gas-phase reaction Be(NH2)2 → Be(NH2) + NH2 by PBE0-D3(BJ) → Be-N internuclear distance to the outgoing ligand in the undissociated reactant 1.507 angstrom, Wiberg-Mayer bond order to the leaving group (total) 0.53, relaxed bond stiffness (inverse compliance) of the bond being cleaved 441 N/m, Bader charge of the leaving ligand in the reactant -0.86 e, vertical electronic dissociation energy (unrelaxed fragments) 489 kJ mol⁻¹